{"formula": "baddeleyite (ZrO2)", "case": "F substituting for O, charge 0, spin 1/2, on the O site with 3 Zr at a mean 2.09 Å, about C1 symmetry, nucleus: Zr with 6 O at 2.09 to 2.29 Å and 1 F at 2.22 Å, with the most spin", "xc": "DD-PBE0 on HSE06 geometries", "remark": "hardly checked against measurements for such a metal; much of the isotropic part may be the PAW potential's error; the isotropic part is numerically unsure by about 3 MHz; the orbital term is left out, and may be large; the isotropic part lacks core polarization", "isotropic hyperfine parameter a for zirconium-91 [MHz]": 62.6}
{"formula": "ordered Hf0.5Zr0.5O2", "sg": "Pc", "case": "Cu substituting for Hf, polar orthorhombic phase, Hf and Zr in alternate (001) planes, charge 0, spin 3/2, about C1 symmetry, nucleus: Zr with 7 O at 2.03 to 2.29 Å, 3.62 Å from the atom with the most spin", "xc": "DD-PBE0 on HSE06 geometries", "remark": "hardly checked against measurements for such a metal; a lower, rearranged state exists; the isotropic part is numerically unsure by about 3 MHz; the isotropic part lacks core polarization", "isotropic hyperfine parameter a for zirconium-91 [MHz]": -3.36}